DFT results

| formula | space group | functional | result |
|---|---|---|---|
| Au<sub>2</sub>Lu<sub>2</sub>Sn | P4<sub>2</sub>/mnm | r2SCAN | Sn 5s PDOS per atom integrated over occupied states 1.4; occupied Sn 5s band center relative to the Fermi level -7.61 eV; Sn 5p PDOS per atom integrated over occupied states 2.9; occupied Sn 5p band center relative to the Fermi level -2.98 eV |
| CoCs<sub>2</sub>O<sub>12</sub>P<sub>4</sub> | P2<sub>1</sub>/c | r2SCAN+U | E_above_hull 0.0 meV atom⁻¹; density 3.41 g/cm³ |
| CuZnF6 | R-3 | r2SCAN | ΔE<sub>f</sub> -1.78 eV/atom |
| Y7Au2Se2 | Imm2 | r2SCAN | modulus of rigidity (G) 33.7 GPa; tensile modulus 86.7 GPa; ν 0.28; density 6.73 g/cm³; K 66.6 GPa; A<sub>U</sub> 0.29 |
| In<sub>4</sub>Zn | I4/m | r2SCAN | mean Zn Bader volume 20.1 Å3; mean In Bader volume 24.9 Å3 |
| AsO<sub>6</sub>RbSe | P312 | r2SCAN | effective mass of electrons 0.67 m_e |
| Cs<sub>2</sub>O<sub>3</sub>S<sub>2</sub> | P2<sub>1</sub>/c | r2SCAN | Cs 5p PDOS per atom integrated over occupied states 6.0; occupied Cs 5p band centre relative to the VBM -7.20 eV; S 3p PDOS per atom integrated over occupied states 3.0; occupied S 3p band centre relative to the VBM -2.09 eV; O 2p PDOS per atom integrated over occupied states 4.9; occupied O 2p band centre relative to the VBM -3.40 eV |
| NaLiMoF6 | C2/c | r2SCAN+U | Li quadrupolar coupling constant C<sub>Q</sub> (absolute value) 0.068 MHz; highest zero-field quadrupole resonance frequency of the Li nuclei 0.038 MHz; electric field gradient V<sub>zz</sub> at Mo -16.0 ×10²¹ V/m²; molybdenum electric field gradient (EFG) asymmetry parameter 0.23; Mo quadrupolar coupling constant C<sub>Q</sub> (absolute value) 8.51 MHz; highest zero-field quadrupole resonance frequency of the Mo nuclei 2.53 MHz |
| 4Hc-TaSe2 | P63mc | r2SCAN+rVV10 | mean Bader effective charge Q<sub>B</sub> of Ta 1.64 e; mean Bader effective charge Q<sub>B</sub> of Se -0.82 e |
| Al<sub>6</sub>Zn | Cmcm | r2SCAN | ε<sub>2</sub>^inter(3 eV) 6.0; ε<sub>2</sub>^inter(5 eV) 1.3 |
| MoNbNi<sub>6</sub> | Pmm2 | r2SCAN | absorption cross section per unit volume of a small sphere in water from 400 to 700 nm 7.4 μm²/μm³; absorption cross section per unit volume of a small sphere in water from 700 to 1350 nm 2.8 μm²/μm³ |
| Ga<sub>6</sub>HfSc<sub>2</sub> | P6/mmm | r2SCAN | Hf quadrupolar coupling constant C<sub>Q</sub> (absolute value) 1218 MHz; highest zero-field quadrupole resonance frequency of the Hf nuclei 261 MHz; electric field gradient V<sub>zz</sub> at Ga 3.27 ×10²¹ V/m²; gallium electric field gradient (EFG) asymmetry parameter 0.10; Ga quadrupolar coupling constant C<sub>Q</sub> (absolute value) 13.5 MHz; highest zero-field quadrupole resonance frequency of the Ga nuclei 6.78 MHz |
| BaBiIn<sub>2</sub> | Cmcm | r2SCAN+rVV10 | calculated energy gap 0.00 eV |
| RaMg3Pb2 | C2/m | r2SCAN | mean imaginary part of the interband dielectric function from 800 to 2500 nm 24 |
| Mo<sub>2</sub>TaZr | Imm2 | r2SCAN | Zr 4d PDOS per atom integrated over occupied states 3.1; occupied Zr 4d band center relative to the Fermi level -1.89 eV; Ta 5d PDOS per atom integrated over occupied states 3.9; occupied Ta 5d band center relative to the Fermi level -1.91 eV; Mo 4d PDOS per atom integrated over occupied states 5.3; occupied Mo 4d band center relative to the Fermi level -1.89 eV |
| Fe4Rh4Pt5 | I4/m | r2SCAN | magnetisation μ<sub>0M</sub> 1.16 T; spin polarization P at the Fermi energy -13 % |
| C<sub>9</sub>H<sub>12</sub>O<sub>4</sub> | P1 | r2SCAN+rVV10 | nearest-neighbour H–O distance 1.01 Å; nearest-neighbour C–H distance 1.08 Å; nearest-neighbour C–O distance 1.24 Å; shortest C–C bond length 1.34 Å |
| Ba<sub>9</sub>HIn<sub>4</sub> | I4/m | r2SCAN | bulk modulus K 19 GPa |
| C<sub>4</sub>H<sub>4</sub>N<sub>6</sub>S<sub>2</sub> | C2/c | HSE06 | calculated direct band gap 4.76 eV; calculated E<sub>g</sub> (with SOC) 4.72 eV |
| AlIrCl6 | C2 | HSE06 | calculated direct band gap 3.80 eV; calculated E<sub>g</sub> (with SOC) 3.72 eV; calculated direct gap E<sub>g</sub>,dir with spin-orbit coupling included 3.74 eV |
| wolframite-type GaO<sub>4</sub>Ta | - | r2SCAN+SOC | valence-band spin-splitting energy 0.00 meV; valence-band linear Rashba/Dresselhaus spin-splitting coefficient 0.00 eV Å; CB spin splitting 0.00 meV; spin-splitting parameter α of the conduction band 0.00 eV Å |
| KTl2TiCl6 | P-1 | r2SCAN+U+rVV10 | m(Ti) 0.83 μB |
| HgTaS2 | R-3m | r2SCAN+rVV10 | ε<sub>2</sub>^inter(3 eV) 5.9; ε<sub>2</sub>^inter(5 eV) 7.0 |
| SnNb6S8 | P-3 | r2SCAN | Drude plasma energy ħΩ_p 2.05 eV; Fermi velocity v<sub>F</sub> (rms) 4.44 ×10⁵ m/s; interconnect figure of merit ρλ 55.0 ×10⁻¹⁶ Ω m²; plasma frequency along the direction where it is lowest 0.55 eV; ω<sub>p</sub>,max 3.46 eV; ρλ product along the best axis 19.5 ×10⁻¹⁶ Ω m² |
| HPu<sub>3</sub>Sn | Pm-3m | r2SCAN | density of electronic states at ε<sub>F</sub> 2.41 per eV per atom |
| Bi<sub>2</sub>Sc<sub>6</sub>V | P-62m | r2SCAN | real permittivity ε′ at 633 nm 3.2; imaginary part of the dielectric function at 633 nm 18 |
| NbO<sub>4</sub>V | C222<sub>1</sub> | r2SCAN+U | E_above_hull 62 meV atom⁻¹; density 4.70 g/cm³ |
| Nb<sub>2</sub>Ru<sub>2</sub>Y | I4/mmm | r2SCAN | Y 4d PDOS per atom integrated over occupied states 1.8; occupied Y 4d band center relative to the Fermi level -2.01 eV; Nb 4d PDOS per atom integrated over occupied states 4.1; occupied Nb 4d band center relative to the Fermi level -2.33 eV; Ru 4d PDOS per atom integrated over occupied states 7.3; occupied Ru 4d band center relative to the Fermi level -2.69 eV |
| GeIn<sub>2</sub>Te<sub>4</sub> | I-42m | r2SCAN+rVV10 | N(E<sub>F</sub>) with SOC 0.02 per eV per atom |
| Cu<sub>2</sub>FeO<sub>24</sub>P<sub>6</sub>Ti<sub>3</sub> | P1 | r2SCAN+U | magnetisation μ<sub>0M</sub> 0.16 T; spin polarization P at the Fermi energy -100 % |
| ordered Hf<sub>0.5</sub>Zr<sub>0.125</sub>Ti<sub>0.375</sub> | Pmm2 | r2SCAN | total magnetic moment per atom 0.08 μ_B/atom |
| Br<sub>3</sub>I<sub>4</sub>SeTa<sub>3</sub> | P3m1 | r2SCAN+rVV10 | n-type DOS effective mass 6.3 m_e; effective DOS N<sub>c</sub> (T = 300 K) 4e+20 cm^-3; gap to the next-higher conduction band 0.96 eV; valence-band hole effective mass 6.8 m_e; m<sub>h</sub>* (DOS) 14 m_e; effective density of states for holes at T = 300 K 1.3e+21 cm^-3 |